the Σ3 (10-10) twin boundary in corundum Al2O3 | DFT (PBEsol) (remark: not checked against measurements) | separation work 4.36 J/m²
α-cristobalite SiO2(101) with 4.9 Q³ silanols/nm², F atom (in F3Ge; bonded to Ge; one of 3 alike) of reacted GeF4 (split into F3GeHO (with OH from the slab, with no bond to the surface) and F (on Si)), coverage 0.61 per nm² | PBEsol ΔSCF on r2SCAN+rVV10 geometries (remark: not checked against measurements; other products may be lower) | F 1s binding energy shift relative to F bonded to Ge in gas-phase GeF4 -1.65 eV
bond scission of adsorbed SiH3N(CH3)2 that gives SiH2N(CH3)2* and H* on molybdenum (321) | rev-vdW-DF2 (remark: not checked against measurements) | reaction energy with each species adsorbed separately -0.75 eV
a-InGaZnO4 at a low density of 4.75 g/cm³, In atom (neighbours O at 2.07, 2.08, 2.11, 2.12 and 2.22 Å; nearest metal Zn at 3.12 Å; 2.6 Å from the defect) at interstitial H (charge 0; as H on metal; nearest metals In at 2.3 Å, In at 2.5 Å, In at 2.6 Å, Ga at 2.7 Å and In at 2.8 Å) | r2SCAN meta-GGA (remark: a learned potential made the glass; the structure isn't a minimum in HSE06; this form is never the stable one in HSE06) | s-channel spin population in the atom's projector augmented-wave sphere -0.004 electrons | p contribution to the atom's net spin in its projector augmented-wave (PAW) sphere -0.004 electrons | spin-up minus spin-down d occupation in the atom's PAW sphere 0.000 electrons
clean (110) facet of W, reaction [C6H5N3]* + Mo(CO)6 → [C6H5N3]Mo(CO)5* + CO at a full inhibitor layer of benzotriazole (bound by benzotriazole → C6H5N3*; 2.0 per nm²), 1.48 nm² cell | rev-vdW-DF2//r2SCAN+rVV10 (remark: not checked against measurements) | ΔE‡ relative to the separated reactants 0.83 eV | activation energy from the adsorbed state 1.27 eV | reaction energy to the adsorbed products, relative to the separated reactants -1.86 eV | E(separated products) − E(separated reactants) 0.10 eV
amorphous Si3N4 (NH2: 4.3 nm⁻², NH: 4.3 nm⁻²), C atom (in C2F3O2; bonded to 3 F and C) of reacted CF3COOH (split into C2F3O2 (on Si) and H (on N)), coverage 0.86 per nm² | r2SCAN ΔSCF on r2SCAN+rVV10 geometries (remark: not checked against measurements; one small patch, and a learned potential made the glass; the surface is metastable, as it has a lower form; other products may be lower) | initial-state contribution to the C 1s core-level shift relative to C bonded to 3 F and C in gas-phase CF3COOH -0.86 eV
tetragonal P4mm BaTiO3(001) ferroelectric capacitor with Pt(001) electrodes under short-circuit boundary conditions, 9 cation planes thick, ending in TiO2, fcc Pt strained to fit the film, abrupt single-domain model, polarity named as it started | r2SCAN+rVV10 (remark: not checked against measurements; the film is so thin that its interfaces distort its middle; the film lost most of its polarization as it relaxed; carriers spilled into the film in r2SCAN+rVV10, so barriers and fields reflect a pinned band edge, not the interface) | out-of-plane internal field E_int in the film (positive if parallel to the polarization) -0.3 MV/cm
CH2/CoSi2(111) (Si-terminated, Si precoverage 16.1 nm⁻²), 1.12 nm² cell | rev-vdW-DF2 | nearest surface Si distance from adsorbate C 1.99 Å | C–H bond length in the adsorbate 1.10 Å
acetic acid adsorbed on Si(100)-(2×1), with one NH2 and one H on each dimer, and every NH2 on the same side of the row, coverage 0.85 per nm², reacted: 1 of its O on 1 Si, 1 of its C on 1 Si, inserted into a surface bond, and in the surface 1 Si-Si bond opened | RPBE-D3//r2SCAN+rVV10 (remark: not checked against measurements; other products may be lower) | reaction energy for chemisorption from the gas, with reaction at the surface (negative = exothermic) -0.49 eV
amorphous In-Ga-O with In:Ga = 1:2, In atom (neighbours O at 2.10, 2.12, 2.13, 2.16, 2.23 and 2.42 Å; nearest metal In at 3.08 Å; 6.12 Å from the defect) at an O vacancy (charge +1; the missing O was bonded to 1 In and 2 Ga; nearest metals Ga at 1.7 Å, In at 1.9 Å, Ga at 2.3 Å, In at 2.7 Å and Ga at 3.5 Å) | HSE06 on r2SCAN geometries (remark: not checked against measurements; a learned potential made the glass; this method's Ga and In couplings were 30 to 70% too small in two measured radicals; the isotropic part lacks core polarization; this form is never the stable one in HSE06) | isotropic hyperfine constant A_iso of ¹¹⁵In 74.8 MHz | smallest-magnitude principal value of the ¹¹⁵In hyperfine tensor 73.4 MHz | middle eigenvalue of the In-115 hyperfine matrix (ordered by magnitude) 73.4 MHz | strongest principal hyperfine coupling to the indium-115 nucleus 77.7 MHz
AlC2Ta3 MAX phase | RPBE + Boltzmann transport (remark: the same calculation in r2SCAN missed its lab check) | ρa(373 K), phonon-limited 32.8 micro-ohm cm | c-axis phonon-limited resistivity at 373 K 49.4 micro-ohm cm | direction-averaged phonon-limited resistivity at 373 K 37.0 micro-ohm cm
the reaction Ta(CH3)2(NH)Cl2* → Ta(CH3)(NH)Cl2* + CH3* on N-terminated ε-TaN(10-11) | rev-vdW-DF2 (remark: a reactant or product has no intact minimum) | Ta–C distance in the transition state, breaking bond 2.76 Å | magnitude of the TS imaginary frequency with the slab atoms held fixed 498 cm⁻¹ | Bader charge on the adsorbate in the transition state (net) -1.09 e